Calculated properties

Compound, Space group, Case, Method, Remark, Result
CdAu₂Al, "Cm, no. 8", -, HISS+SOC, -, calculated bandgap 0.00 eV
PbO2, I4/m, -1.5% uniaxial strain along [110], DFT-PBEsol, -, energy relative to the unstrained structure 0.355 meV/atom; uniaxial stress σ (positive in tension) -0.466 GPa
Cu3Au-type PtCu₃, -, -, hybrid DFT (HSE06), -, average DOS within approximately ±0.4 eV of the Fermi level 0.249 states/eV per atom
Pb₃Hf₂SnO₉, "P3m1, no. 156", -, MACE-MPA-0 (machine-learned potential), without LO-TO splitting, highest optical phonon frequency at Γ 740 cm-1
calcium dicarbide, "P4₂/mnm, no. 136", -, BEEF-vdW, -, lowest ω_opt(Γ) (< 0 if imaginary) -68.86 cm-1
Ta₃Fe₃Ni₃AlGa₂, "Imm2, no. 44", -, DFT (r2SCAN), -, density 11.10 g/cm3; nearest-neighbor distance averaged over all atoms 2.565 Å; unit cell dimension a 4.202 Å; lattice parameter b 12.61 Å; unit-cell edge length c 5.946 Å; average distance from Al to its 8 nearest neighbors 2.561 Å
Y₂Sc₂AlN₅, "R3m, no. 160", uniaxial strain ε = -1% along [1-100], DFT (r2SCAN), -, lowest ω_opt(Γ) (< 0 if imaginary) 103.2 cm-1
BaBi₂O₄, "R-3m, no. 166", -, DFT (LDA), -, calculated direct band gap 2.094 eV
Sc₂AsPS₈, "P1, no. 1", -, MACE-MPA-0+D3(BJ) (machine-learned potential), -, B_0 30 GPa
corundum V2O3, R-3c, +2% biaxial strain in the (11-20) plane, DFT (r2SCAN), doubtful, energy relative to the unstrained structure 5.794 meV/atom; half-trace of the in-plane stress tensor (compression negative) 5.556 GPa
BiCuO₂, "P6₃/mmc, no. 194", using the YCuO₂ cell parameters, DD-RSH-CAM, -, calculated direct band gap 3.410 eV
InYTe₂, "R3m, no. 160", -, vdW-DF2, without LO-TO splitting, highest optical phonon frequency at Γ 157 cm-1